Simulation summary

Within r2SCAN+rVV10//rev-vdW-DF2, the reaction Ni(Me-amd)2* → Ni(CH3NC(CH3)NCH2)(Me-amd)* + H* on Al/Ni-terminated NiAl(110) (Me-amd: N,N'-dimethylacetamidinate) (remark: this method puts whole depositions too far uphill) is found to have a reaction energy relative to isolated adsorbed species, without coadsorbate interactions of 0.07 eV.